[DFT-PBE] TaMnSi in P-62m (remark: doubtful: it includes the strain energy of another functional's geometry): ΔHf = -0.54 eV per atom
[DFT-PBE] PbCaZrSnO6 in F-43m: ΔHf = -2.28 eV per atom